Calculated properties

a mean-field microkinetic model on optB88-vdW//rev-vdW-DF2 (worse than guessing on published processes) predicts that three-step thermal ALD of Ru on the Ru(0001) surface with sequential Ru(PF3)5, O2 and NH3 exposures (doses: 10 Pa for 2 s then 100 Pa for 10 s then 100 Pa for 10 s, with 5 s purges) (remark: this model missed its lab check; self-limited growth) has a net Ru growth per cycle (400 °C) of 1.2 atoms/nm².

a mean-field microkinetic model on optB88-vdW//rev-vdW-DF2 (worse than guessing on published processes) gives RuAl thermal ALD (Ru(acac)3/purge/Al(C2H5)3/purge) on the Al-terminated (100) surface of RuAl (doses: 10 Pa for 2 s then 100 Pa for 10 s, with 5 s purges, acac: acetylacetonate) (remark: this model missed its lab check; the model has no sink for the precursor's carbon, so any that stays limits growth; saturation is unsure, as dense layers rebuild the surface; no growth of RuAl, with solid Al2O3 favoured; that may be false, as this functional puts deposition too far uphill; the co-reactant alone keeps depositing its own metal; not yet steady) a net Ru growth per cycle (200 °C) of 0.018 atoms/nm².